First-principles data

SiTe2F5 (C2/m) was studied in r2SCAN+D3(BJ), where its cell volume per atom equals 17.0 Å³ per atom.